- BaSrNI [P-3m1]: TM E_f -1.23 eV atom⁻¹
- K2AcAlSe4 [P2/m]: hybrid DFT (HSE06) computed smallest valence-to-conduction band gap at the same k-point 1.535 eV
- Ag3CuAl4 [P4/mmm], on the lattice of Ru3CuAl4: DFT (r2SCAN) mean nearest-neighbour (NN) spacing 2.558 angstrom, average distance from the Ag site to its 8 nearest neighbors 2.590 angstrom
- Cu2CdPbS2Se2 [C2]: DFT (PBEsol) volume 23.1 A^3/atom
- VW2C2 [Immm]: HSE12s+SOC volume 10.9 A^3/atom
- GaNb2C [R-3m]: DFT (PBEsol) ρ(300 K) 24.6 micro-ohm cm
- MgVAsO2F8 [Cm], on the lattice of MgNbVO2F8: GW (G0W0 from r2SCAN) computed energy band gap 6.27 eV
- Al8LaSc3 [P3m1]: MACE-MPA-0 (machine-learned potential) (remark: without LO-TO splitting) top zone-centre optical mode 400 cm^-1
- Mg2SrSi2 [I4/mmm], lattice fixed to that of BaMg2Si2: HISS+SOC DOS within ~0.2 eV of E_F 0.149 states/eV per atom
- Al2NP [Pmn2_1], biaxially strained by +1.5% in the (001) plane: DFT (r2SCAN) computed energy band gap 0.66 eV
- InRhIrTi [I-4m2], +1% equibiaxial strain in (001), other strain components zero: DFT-LDA computed energy band gap 0.00 eV
- AlGaNP [P3m1], +4.5% strain along [0001], no Poisson relaxation: DFT (r2SCAN) strain energy 25.12 meV per atom, uniaxial normal stress (compression negative) 11.34 GPa
- GaAl2CuLa [Fmm2]: HISS volume 19.3 A^3/atom
- LaPtNAs [P4/nmm]: optB86b-vdW E_f -0.82 eV atom⁻¹
- BiSbOS2 [Ima2], lattice fixed to that of YBiOS2: DSH computed energy band gap 1.25 eV
- PbSnHg2As4 [I-42m]: SevenNet-0 (machine-learned potential) E_f 0.04 eV atom⁻¹